Simulation summary

According to r²SCAN+rVV10//rev-vdW-DF2, HCOOH(a) → HCO(a) + OH(a) on Ru(0001) precovered with 2.9 × 10¹⁴ PF₃/cm² (lateral cell area: 1.02 nm²) (remark: the same calculation in rev-vdW-DF2 missed its lab check on clean surfaces' barriers) has an Ea from the adsorbed reactant of 0.38 eV, a reverse activation energy relative to the separately adsorbed products of 0.90 eV and a TS energy shift, covered minus clean surface, gas-referenced of 0.03 eV.
At the RPBE//rev-vdW-DF2 level, surface decomposition of CH₃N(CH₃)CH₂CHNCH₃* to CH₃N(CH₃)CH₂CHNCH₂* + H* on the Al termination of NiAl(100) shows an Ea from the adsorbed reactant of 0.68 eV and an apparent activation barrier, referenced to the gas-phase reactant of -1.09 eV.
At the rev-vdW-DF2 level, the elementary step *Ti(CH₃)₂ → *Ti(CH₂)(CH₃) + *H on the Si/Ti-terminated (131) facet of TiSi₂ (C54 structure, a < b < c) (remark: this method missed its lab check; the barrier may be too low, as DFT didn't follow the whole path) shows an Ea from the adsorbed reactant of 1.00 eV.
According to optB88-vdW//rev-vdW-DF2, the CH₂CCCCH* fragmentation step giving CH₂CCC* + CH* on a CoSi₂(110) slab with an Co/Si mixed termination (remark: the same calculation in rev-vdW-DF2 missed its lab check; the surface itself rearranges) has an Ea from the adsorbed reactant of 1.17 eV.
At the rev-vdW-DF2 level, the reaction Al(CH3CH(CH2)CH3)Cl* → AlCl* + CH3CH(CH2)CH3* on Al/Cu-terminated θ-CuAl2(101) (remark: this method missed its lab check) shows an Ea from the adsorbed reactant of 0.69 eV.
At the optB88-vdW//rev-vdW-DF2 level, the reaction Rh(acac)(cod)* → Rh(cod)* + acac* on Rh(211) precovered with 11.2 H per nm² (1.78 nm² cell, acac: acetylacetonate, cod: 1,5-cyclooctadiene) (remark: the same calculation in rev-vdW-DF2 missed its lab check on clean surfaces' barriers; only an estimate, as no saddle converged) shows an Ea from the adsorbed reactant of 0.06 eV.
At the optB88-vdW//rev-vdW-DF2 level, SiClN(CH₃)₂* dissociating to N(CH₃)₂* + SiCl* on Mo/Si-terminated tetragonal MoSi₂ (110) (remark: the same calculation in rev-vdW-DF2 missed its lab check) shows an Ea from the adsorbed reactant of 0.88 eV.
At the optB88-vdW//rev-vdW-DF2 level, the Ir(100) surface reaction cyclo[CH₂CH₂CH₂CHCH₂CH₂CHCH]* → 1,5-cyclooctadiene* + H* (cod: 1,5-cyclooctadiene) (remark: the same calculation in rev-vdW-DF2 missed its lab check) shows an Ea from the adsorbed reactant of 0.51 eV.
According to rev-vdW-DF2, the surface reaction CH₄_ads → CH₃_ads + H_ads on RuAl(110), Al/Ru termination (remark: this method missed its lab check) has an Ea from the adsorbed reactant of 0.60 eV and an apparent activation barrier, referenced to the gas-phase reactant of 0.40 eV.
At the r²SCAN+rVV10//rev-vdW-DF2 level, the reaction Mo((CH3)3CN)2Cl2* → Mo((CH3)3CN)2Cl* + Cl* on Mo(110) precovered with 5.7 CH3 per nm² (1.75 nm² cell) (remark: the same calculation in rev-vdW-DF2 missed its lab check on clean surfaces' barriers; a ligand has nearly left the adsorbed molecule; the saddle has no imaginary mode on a rigid slab) shows an Ea from the adsorbed reactant of 0.24 eV.
At the rev-vdW-DF2 level, Ni(PF₃)₄* → Ni(PF₃)₃* + PF₃* on CH₃-precovered (3.9 nm⁻²) Ni/Si-terminated NiSi(111) (lateral cell area: 1.54 nm²) (remark: this method missed its lab check on clean surfaces' barriers; the barrier may be too high, as the path starts above the reactants' lowest state) shows an Ea from the adsorbed reactant of 1.37 eV and an apparent activation barrier, referenced to the gas-phase reactant of 0.88 eV.